Calculated properties

## half-Heusler ZrPdPb (F-43m)
r²SCAN+rVV10 results
density: 10.19 g cm⁻³
formation energy with respect to competing phases: -89 meV/atom
E_coh: 5.14 eV atom⁻¹

## As3Cs2Mo3 (P-6m2), treated as non-magnetic
r²SCAN+rVV10 results
density: 5.82 g cm⁻³
E_coh: 4.03 eV atom⁻¹
density of states at the Fermi energy: 0.355 per eV per atom

## Al2Be3Co (P63/mmc)
r2SCAN meta-GGA results
density: 3.75 g cm⁻³
formation energy with respect to competing phases: 75 meV/atom
E_coh: 4.12 eV atom⁻¹
density of states at the Fermi energy: 0.26 per eV per atom

## SrSnAs2 (P2/m)
r²SCAN+rVV10 results
density: 5.05 g cm⁻³
formation energy with respect to competing phases: 169 meV/atom
E_coh: 3.49 eV atom⁻¹
density of states at the Fermi energy: 0.07 per eV per atom

## CuGaCl4 (P222)
r2SCAN meta-GGA results
density: 1.79 g cm⁻³
formation energy with respect to competing phases: 14 meV/atom
E_coh: 3.09 eV atom⁻¹

## Cu5KS3 (Pmma)
r2SCAN meta-GGA results
density: 4.76 g cm⁻³
formation energy with respect to competing phases: 23 meV/atom
E_coh: 3.69 eV atom⁻¹

## Rb3Cu3Se2S (Cmcm), no spin
r²SCAN+rVV10 results
density: 3.81 g cm⁻³
E_coh: 3.41 eV atom⁻¹

## ThRuB2 (Pnma)
DFT (PBE) results
density: 10.89 g cm⁻³
formation energy with respect to competing phases: 25 meV/atom
E_coh: 6.94 eV atom⁻¹
density of states at the Fermi energy: 0.10 per eV per atom

## Be2Sc (P6/mmm)
r2SCAN meta-GGA results
density: 2.53 g cm⁻³
E_coh: 3.93 eV atom⁻¹
density of states at the Fermi energy: 0.479 per eV per atom

## Rh3Te4 (C2/m)
r2SCAN meta-GGA results
density: 8.75 g cm⁻³
formation energy with respect to competing phases: -1 meV/atom
E_coh: 4.06 eV atom⁻¹
density of states at the Fermi energy: 0.41 per eV per atom

## Pb3Pt2 (P63/mmc)
r2SCAN meta-GGA results
density: 13.85 g cm⁻³
formation energy with respect to competing phases: -4 meV/atom
E_coh: 4.23 eV atom⁻¹
density of states at the Fermi energy: 0.38 per eV per atom

## AuBaGe (P63/mmc)
r2SCAN meta-GGA results
density: 7.98 g cm⁻³
formation energy with respect to competing phases: 35 meV/atom
E_coh: 3.84 eV atom⁻¹
density of states at the Fermi energy: 0.77 per eV per atom